Computed values

Within HSEsol, La incorporated on the Y sublattice in Ba2YB2O6Cl (P21/m, monoclinic) (substitution level 1/4) is found to have a computed largest energy gap near the Fermi level of 5.601 eV and a computed energy of the lowest unoccupied state relative to the highest occupied state of 5.601 eV.